DFT (PBEsol) run on the Σ83 (992)[1-10] symmetric tilt grain boundary in bcc W (remark: not checked against measurements) finished: work of separation (W_sep) = 5.25 J m⁻²
RPBE run on the (211) twin boundary in C11b MoSi2 (remark: not checked against measurements) finished: work of separation (W_sep) = 2.77 J m⁻²
RPBE run on Σ5 (430)/(100)[001] asymmetric tilt grain boundary in fluorite CoSi2 (remark: not checked against measurements; may include another fault beside the boundary; a lower structure may exist) finished: work of separation (W_sep) = 2.52 J m⁻²
RPBE run on (11-23) twin boundary in TaN of WC structure type (remark: not checked against measurements) finished: work of separation (W_sep) = 3.12 J m⁻²
DFT (r2SCAN) run on interlayer of carbon (11.5 atoms/nm²) sandwiched between two (111) surfaces of L1_2-ordered Al3Sc, stacking from bottom to top, close-packed rows parallel, leads aligned (remark: this method missed its lab check; an idealized interface) finished: work of separation along the weakest cleavage plane = 2.33 J m⁻²
DFT (r2SCAN) run on the Σ67 (337)[1-10] symmetric tilt grain boundary in rock-salt HfN (remark: not checked against measurements; may depend on the cell's size) finished: work of separation (W_sep) = 2.80 J m⁻²
DFT (PBEsol) run on the Σ59 (7-13)[11-2] symmetric tilt grain boundary in fcc Au (remark: not checked against measurements; a lower structure may exist) finished: work of separation (W_sep) = 1.96 J m⁻²
RPBE run on Σ31 (7-32)[11-2] symmetric tilt grain boundary in bcc Ta (remark: not checked against measurements) finished: work of separation (W_sep) = 3.86 J m⁻²
RPBE run on Σ59 (553)[1-10] symmetric tilt grain boundary in rock-salt ZrN (remark: not checked against measurements; the cut leaves faces that lie above the crystal's plain ones) finished: work of separation (W_sep) = 2.82 J m⁻²
DFT (r2SCAN) run on Σ5 (430)/(100)[001] asymmetric tilt grain boundary in CsCl-type RuAl (remark: not checked against measurements; may depend on the cell's size) finished: work of separation (W_sep) = 3.55 J m⁻²
DFT (r2SCAN) run on (-212) TB in monoclinic HfO2 (remark: not checked against measurements; the cut leaves faces that lie above the crystal's plain ones; may depend on the cell's size) finished: work of separation (W_sep) = 2.01 J m⁻²
RPBE run on Σ83(735)[11-2] symmetric tilt grain boundary in fcc aluminum (remark: not checked against measurements) finished: work of separation (W_sep) = 1.25 J m⁻²
RPBE run on Σ73 (981)[-111] symmetric tilt grain boundary in fcc Ir (remark: not checked against measurements; a lower structure may exist) finished: work of separation (W_sep) = 3.92 J m⁻²
DFT (r2SCAN) run on the (101) twin boundary in C54 TiSi2, with a the shortest axis and c the longest (remark: not checked against measurements) finished: work of separation (W_sep) = 3.55 J m⁻²
DFT (r2SCAN) run on Σ5 (001) twist grain boundary in fluorite NiSi2 (remark: not checked against measurements; a lower structure may exist) finished: work of separation (W_sep) = 2.41 J m⁻²
DFT (PBEsol) run on Σ83 (735)[11-2] symmetric tilt grain boundary in diamond-cubic Si (remark: not checked against measurements; the cut leaves faces that lie above the crystal's plain ones) finished: work of separation (W_sep) = 2.44 J m⁻²
DFT (PBEsol) run on (212) twin boundary in NiSi of MnP structure type (remark: not checked against measurements) finished: work of separation (W_sep) = 3.11 J m⁻²
DFT (r2SCAN) run on the (22-41) twin boundary in WC-type MoP (remark: not checked against measurements) finished: work of separation (W_sep) = 3.15 J m⁻²
DFT (PBEsol) run on Σ21 (4-21)[11-2] symmetric tilt grain boundary in rock-salt TiN (remark: not checked against measurements) finished: work of separation (W_sep) = 2.96 J m⁻²
DFT (r2SCAN) run on Rh-Rh contact between fcc (111) faces with interfacial Cl at 12.4 at/nm², order bottom → top, close-packed rows parallel, leads in twin relation (remark: this method missed its lab check; an idealized interface; a small or negative work is unsure; it has moments that may be an artifact) finished: work of separation along the weakest cleavage plane = 0.05 J m⁻²
DFT (PBEsol) run on Σ3 (22-1)//(001) asymmetric [1-10] tilt boundary of a rock-salt TaC bicrystal (remark: not checked against measurements; may not be converged) finished: work of separation (W_sep) = 3.73 J m⁻²
hybrid DFT (HSE06) run on the (111)[1-10] symmetric tilt grain boundary in rutile TiO2 (remark: not checked against measurements; may depend on the cell's size) finished: work of separation (W_sep) = 1.62 J m⁻²
DFT (PBEsol) run on β-Sn (334)[1-10] symmetric tilt grain boundary (remark: not checked against measurements; a lower structure may exist; the work of separation may be too high; the boundary is a wide layer) finished: work of separation (W_sep) = 0.85 J m⁻²
DFT (PBEsol) run on C2/m CuAl(010)/F/C2/m CuAl(010) junction with 7.4 F atoms/nm², listed in order from bottom to top, close-packed rows aligned in plane (remark: the same calculation in r2SCAN missed its lab check; an idealized interface; a lower structure may exist) finished: work of separation along the weakest cleavage plane = 1.40 J m⁻²